{"compound": "non-crystalline SiO2 with 4.1 surface OH groups per square nanometer", "system": "reaction O-[C3H9Si]* + HfCp(OMe)3 → O-Hf(C5H5)(OMe)2* + [C3H9Si]OMe (HfCp(OMe)3 = (cyclopentadienyl)trimethoxohafnium) at a full inhibitor layer of (dimethylamino)trimethylsilane (bound by SiMe3(NMe2) + H* → SiC3H9* + C2H7N; 2.8 per nm²), less one molecule per cell,, 1.45 nm² cell", "method": "rev-vdW-DF2//r2SCAN+rVV10", "remark": "not checked against measurements; one patch of a glass that a learned potential made; the slab has a lower form", "final-state energy with products adsorbed, relative to reactants at infinite separation [eV]": 0.23}
{"compound": "GaF3(01-12) plus one GaF3 unit", "system": "reaction Ga* + F* + SiCl4(g) → GaCl* + SiFCl3(g) at the added Ga atom (originally bonded to 6 F), 2.01 nm² cell", "method": "RPBE//r2SCAN+rVV10", "remark": "not checked against measurements", "ligand-uptake reaction energy [eV]": -0.79}
{"compound": "non-crystalline InGaZnO4 carrying 6.9 OH per nm² of surface", "system": "Mg atom (bonded to 6 C, and to 2 O of the surface) of intact adsorbed MgCp2, coverage 0.86 per nm²", "method": "HSE06 ΔSCF on r2SCAN+rVV10 geometries", "remark": "its lab check passed, but had no case like this; one small patch, and a learned potential made the glass; the surface is metastable, as it has a lower form; partly dissociated, with a bond stretched by over 18%; its calibration, in a metal, may not carry over; a bond of the surface opens", "Mg 2p3/2 core ionization energy (relative to the vacuum level of the surface with no adsorbate, calibrated using one experimental peak) [eV]": 55.42}
{"compound": "the reaction CH3NH2* → CH2NH2* + H* on Si-terminated PtSi(011) (axes b < a < c)", "method": "RPBE//rev-vdW-DF2", "remark": "not checked against measurements", "reaction energy E_rxn, non-interacting separate adsorbates [eV]": -0.01}
{"compound": "single-atom Pt on a suspended graphene monolayer with a 21.8° misorientation tilt grain boundary built from pentagons and heptagons", "system": "where it lands, in a periodic sheet of 96 atoms", "method": "r2SCAN+rVV10", "work function on the adatom side of the sheet [eV]": 4.32}
{"compound": "non-crystalline Si3N4 with 4.3 surface NH2 and 4.3 surface NH per square nanometer", "system": "RuO4 adsorbed on a full inhibitor layer of acetylacetone (enol) (bound by Hacac + NH2* → C5H7O2* + NH3; 3.4 per nm²), less one molecule per cell,, 1.16 nm² cell", "method": "r2SCAN+rVV10", "remark": "one patch of a glass that a learned potential made; the slab has a lower form", "shortest distance from the molecule's O to the surface's H [Å]": 2.14, "h(Ru) of the precursor above the uppermost heavy atom of the unperturbed layer [Å]": -0.7, "Q_Bader(adsorbate) [e]": -0.14}
{"compound": "single Pt adatom on a pseudomorphic monolayer Pt film on Ru(0001)", "method": "transition-state theory on RPBE with r2SCAN+rVV10's prefactor", "remark": "not checked against measurements; the added element's arrangement is assumed; only a scale, as the barrier is under 3 kT", "single-path hopping rate in the most favourable direction at 400 °C [s⁻¹]": 8.9e+10}
{"compound": "a-InGaZnO (In:Ga:Zn = 5:1:3)", "system": "Zn atom (bonded to 4 O; 3.87 Å from the defect) at an O vacancy holding one H (charge +1; as H on metal; the missing O was bonded to 2 In and 1 Zn; nearest metals In at 2.1 Å, In at 2.1 Å, Zn at 2.2 Å, In at 3.2 Å and Zn at 3.2 Å)", "method": "HSE06 on r2SCAN geometries", "remark": "such values missed their lab check; a learned potential made the glass", "⁶⁷Zn quadrupole coupling constant (C_Q) [MHz]": -32.0}
{"compound": "the gas-phase dissociative ionization e⁻ + InF2Cl → InFCl + F⁺ + 2 e⁻", "method": "B2GP-PLYP-D3(BJ)//ωB97X-D3(BJ)", "remark": "not checked against measurements", "thermodynamic threshold energy at 0 K [eV]": 21.73}
{"compound": "TiN/o-Hf0.5Zr0.5O2/TiN stack in short circuit ((001)-oriented Pca2_1 film, Ti-terminated (111) electrodes)", "system": "8 cation planes thick, ordered alloy, rock-salt TiN strained to fit the film, abrupt single-domain model, polarization counted from cubic fluorite, polarized from bottom to top, with one O vacancy between cation planes 7 and 8 from the bottom, on a site that is threefold in the bulk, one per 79 Å², neutral cell", "method": "RPBE on r2SCAN+rVV10 geometries", "remark": "not checked against measurements; the film became distorted at an interface", "uncorrected E_vac relative to O2 at 0 K [eV]": 4.83}
{"compound": "AlRu", "space_group": "Pm-3m", "system": "randomly distributed H interstitials, 2.8 per 100 lattice sites", "method": "PBEsol", "typical H–H nearest-neighbor distance [Å]": 4.17, "typical nearest-neighbor distance from H to Al [Å]": 1.84, "typical nearest-neighbor distance from H to Ru [Å]": 1.67, "typical Al–Al nearest-neighbor distance [Å]": 2.96, "typical nearest-neighbor distance from Al to Ru [Å]": 2.57, "typical Ru–Ru nearest-neighbor distance [Å]": 2.97}
{"compound": "Mg-doped polar orthorhombic HfO2 (Pca2₁) with Mg on 3.12% of cation sites and charge-compensating vacancies on 1.56% of O sites", "system": "(111) film at -2% biaxial strain, one quasi-random Hf31MgO63 cell, uniform polarization reversal with the polar and spacer layers swapping roles", "method": "r2SCAN+rVV10", "remark": "not checked against measurements", "polarisation switching barrier [meV per formula unit]": 65.2, "energy difference between the reversed and initial states at fixed dopant positions [meV per formula unit]": 25.9, "switched charge density along c divided by two (P_s) [μC cm⁻²]": 54.5, "out-of-plane P_s [μC cm⁻²]": 32.5}
{"compound": "GaP(001) 2×2 surface under H coverage", "system": "reaction CH3(g) + H* → CH4(g) (abstraction by a radical) at a surface P atom, one H on each dimer, 1.18 nm² cell", "method": "rev-vdW-DF2//r2SCAN+rVV10", "remark": "not checked against measurements", "adsorption energy before reaction, E(adsorbed) − E(separated) [eV]": -0.14, "energy of reaction between isolated reactants and isolated products [eV]": -1.44, "energy change from separated reactants to products still adsorbed on the surface [eV]": -1.59, "desorption energy of the gaseous product [eV]": 0.15}
{"compound": "gas-phase reaction AlH2 → AlH + H", "method": "PBE0-D3(BJ)", "length of the Al-H bond to the dissociating ligand before dissociation [Å]": 1.601, "total Mayer-Wiberg bond order to the leaving ligand": 0.94, "relaxed force constant of the breaking bond [N/m]": 193, "QTAIM charge of the leaving ligand in the reactant [e]": -0.72, "non-ZPE-corrected dissociation energy to fragments in their unrelaxed geometries [kJ mol⁻¹]": 223}
{"compound": "a-InGaZnO (In:Ga:Zn = 1:1:2)", "system": "O atom (neighbours Ga at 1.85 Å (which has 4 O), Zn at 1.96 Å (4 O), Zn at 2.06 Å (4 O), In at 2.27 Å (6 O); 2.86 Å from the defect) at an O vacancy (charge +2; the missing O was bonded to 1 In, 1 Ga and 2 Zn; nearest metals Zn at 2.4 Å, In at 2.4 Å, Zn at 2.6 Å, Ga at 2.8 Å and Ga at 3.6 Å)", "method": "r2SCAN ΔSCF", "remark": "not checked against measurements; a learned potential made the glass; includes a lasting rearrangement of the glass; without the cell's charged background, about 0.2 eV higher per unit of positive charge", "ΔE_B(O 1s) with respect to the pristine-film O average [eV]": 0.59}
{"compound": "pristine p(2×2)-reconstructed Si(100) with buckled dimers", "system": "Zr atom (bonded to 4 Cl, and to 2 Si of the surface) of intact adsorbed ZrCl4, coverage 0.85 per nm²", "method": "HSE06 ΔSCF on r2SCAN+rVV10 geometries", "remark": "its lab check passed, but had no case like this; partly dissociated, with a bond stretched by over 18%; its calibration, in a metal, may not carry over; at best metastable, as a reacted form is lower; less sure, as electrons probably drifted into a level that the hole pulls down; less sure for a transition metal in a compound", "Zr 3d5/2 core ionization energy (relative to the vacuum level of the surface with no adsorbate, calibrated using one experimental peak) [eV]": 185.76}
{"compound": "Cu2O", "space_group": "Pn-3m", "system": "vacancy of Cu next to interstitial H, charge 0", "method": "r2SCAN", "Cu Bader charge (mean of 3 atoms, 4.1 Å from defect centre) [e]": 0.55}
{"compound": "first-order saddle point on the gas-phase ligand-exchange pathway from SiH2I2 + Zn(C2H5)2 to SiH2ICH2CH3 + Zn(C2H5)I", "system": "singlet path", "method": "ωB97X-D3(BJ)", "magnitude of the imaginary vibrational frequency [cm⁻¹]": 208, "d(I–Zn) of the additional bond between the reactants [Å]": 2.83, "order of the additional iodine-zinc bond between the two reacting species from Mayer analysis": 0.32, "d(Si–Zn) of the additional bond between the reactants [Å]": 2.65, "order of the additional silicon-zinc bond between the two reacting species from Mayer analysis": 0.17, "Σq_Hirshfeld (atoms of reactant 1) [e]": -0.02}
{"compound": "Si40O40N18C10H14 model of amorphous SiOCN with 11 at.% hydrogen", "system": "reaction Si-O + HF → Si-F + H-O of one molecule with one Si-O bond, at one 1.64 Å bond picked for a low product, with the attacked Si bonded to 3 O and 1 C, and the leaving O to 2 Si at an angle of 144° to the bond", "method": "transition-state theory on r2SCAN+rVV10", "remark": "not checked against measurements; the glass is a bond-switching model; no tunnelling or back reaction", "log10 of the pre-exponential factor in s⁻¹ at 900 °C, including the zero-point contribution": 13.2}
{"compound": "a-In-Ga-Zn-O (In:Ga:Zn = 1:3:6) containing an F_i defect", "system": "Fermi level at the conduction band minimum, against ½F2", "method": "DD-PBE0", "remark": "a learned potential made the glass; not checked against measurements", "formation energy standard deviation among defect sites, charge -1 [eV]": 0.32}
{"compound": "(O2)_i in amorphous In–Ga–Zn–O (In:Ga:Zn = 1:3:2)", "system": "mean over sites beside voids, Fermi level at the conduction band minimum, against O2 gas", "method": "DD-PBE0", "remark": "a learned potential made the glass; not checked against measurements, and a related check on crystals missed; without dispersion", "defect formation energy E^f[X^q] for q = 0 [eV]": 1.06, "defect formation energy E^f[X^q] for q = -1 [eV]": -0.21, "defect formation energy E^f[X^q] for q = -2 [eV]": -1.34}
{"compound": "bilayer of α-In2Se3-type Ga2S3 (fourfold side down) sliding from AbBcA BcCaB to AbBcA CaAbC stacking", "system": "sites lettered from the bottom, anions in capitals", "method": "optB86b-vdW", "remark": "not checked against measurements; sensitive to the choice of valence shells", "interlayer binding energy (in AbBcA BcCaB stacking) [meV/Å²]": 20.03, "peak interlayer shear stress (out of AbBcA BcCaB stacking) [MPa]": 361}
{"compound": "O vacancy near the amorphous HfO2/amorphous InGaZnO4 interface", "system": "0.7 Å into the amorphous HfO2 from interface 2, total charge 0, reaction: the O vacancy + H2 → 2 H on its cations", "method": "r2SCAN+rVV10", "remark": "one path at one site in one model; a lower spin state wasn't relaxed; not checked against measurements", "E_a,rev [eV]": 0.94}
{"compound": "gaseous InH2I", "system": "name: dihydridoiodoindium", "method": "ωB97M-V//ωB97X-D3(BJ)", "I 5p component of the MO emptied upon vertical ionization [%]": 91, "H 1s component of the MO emptied upon vertical ionization [%]": 8, "rms radius of the orbital vacated by ionization without geometry relaxation [Å]": 1.7}